CrVO4-type PVO4 (Cmcm), -1.5% biaxial strain in the (001) plane
functional: PBEsol
net moment: 0.33 μB per atom